Simulation summary

With rev-vdW-DF2, we obtain for PdGeS2Te (space group C2/m, No. 12) a heat of formation of -0.3 eV atom⁻¹.
Calculations on Heusler Rh2CuSn (space group Fm-3m) with PBEsol yield a heat of formation of -0.4 eV atom⁻¹.
Calculations on MgZr5Zn4 (space group P4/mmm, No. 123) with BEEF-vdW (remark: doubtful: it includes the strain energy of another functional's geometry) yield a heat of formation of -0.2 eV atom⁻¹.
Calculations on Mg2SbAsTe4Br2 (space group Cm, No. 8) with MACE-MPA-0 (machine-learned potential) yield a heat of formation of -0.7 eV atom⁻¹.
With HSE06, we obtain for Fe8Al2Si (space group C2/m, No. 12) (remark: doubtful: it includes the strain energy of another functional's geometry) a heat of formation of 0.0 eV atom⁻¹.
Calculations on BaMg2N2O8 (space group P-3, No. 147) with HSE06 yield a heat of formation of -1.4 eV atom⁻¹.
Calculations on Pt4Ag2Se3S3 (space group P3m1, No. 156) with r²SCAN yield a heat of formation of -0.4 eV atom⁻¹.
With r²SCAN, we obtain for Pt3Ni5 (space group R3m, No. 160) (remark: doubtful: it includes the strain energy of another functional's geometry) a heat of formation of 0.0 eV atom⁻¹.
With r2SCAN+SOC, we obtain for Ta2VMo3 (space group R-3m) a heat of formation of -0.1 eV atom⁻¹.
With PET-MAD-S 1.6+D3(BJ) (machine-learned potential), we obtain for a 2D form of In7GaSe8 (space group R3m, No. 160) (1L) a heat of formation of -0.6 eV atom⁻¹.
Calculations on SrGeV2O8 (space group C2/m) with OFR2 (remark: doubtful: it includes the strain energy of another functional's geometry) yield a heat of formation of -2.5 eV atom⁻¹.
With MACE-MPA-0 (machine-learned potential), we obtain for La3In2 (space group Immm, No. 71) a heat of formation of -0.4 eV atom⁻¹.
With MACE-MPA-0 (machine-learned potential), we obtain for Ta4Nb3C7 (space group R-3m) a heat of formation of -0.6 eV atom⁻¹.
Calculations on β-FeSi2 with PBEsol yield a heat of formation of -0.6 eV atom⁻¹. In experiments on FeSi2 (Cmce), the formation enthalpy is -18.6 kcal/mol (298 K).
Calculations on SnHgS2 (space group P-3m1, No. 164) with HSE06 (remark: doubtful: it relaxed to a cell whose proportions differ from the given one's by over 8%) yield a heat of formation of -0.3 eV atom⁻¹.
With r²SCAN, we obtain for Cu7Zn2Ga2 (space group Imm2, No. 44) a heat of formation of 0.0 eV atom⁻¹.
With r2SCAN+SOC, we obtain for TaNbGe4 (space group C2/m, No. 12) (remark: doubtful: it includes the strain energy of another functional's geometry) a heat of formation of -0.2 eV atom⁻¹.
With PBEsol, we obtain for CaBi2O6 (space group P-31m, No. 162) a heat of formation of -1.4 eV atom⁻¹.
Calculations on Ti2BiSb (space group P21, No. 4) with HSE06 yield a heat of formation of -0.4 eV atom⁻¹.
With rMS-RPBEl, we obtain for V4MnMo3 (space group Im-3m, No. 229) (remark: doubtful: it includes the strain energy of another functional's geometry) a heat of formation of -0.1 eV atom⁻¹.
Calculations on AuCu4Mg2Zn2 (space group Imm2) with r2SCAN+SOC (remark: doubtful: it includes the strain energy of another functional's geometry) yield a heat of formation of -0.1 eV atom⁻¹.
Calculations on IrRh2Pt12 (space group I4/m, No. 87) with PET-OMat-S (machine-learned potential) yield a heat of formation of 0.0 eV atom⁻¹.
Calculations on BaCa4Se5 (space group C2/m) with PBEsol yield a heat of formation of -2.0 eV atom⁻¹.
With HSE06, we obtain for Au3GaSn (space group P21/m) (remark: doubtful: it includes the strain energy of another functional's geometry) a heat of formation of -0.1 eV atom⁻¹.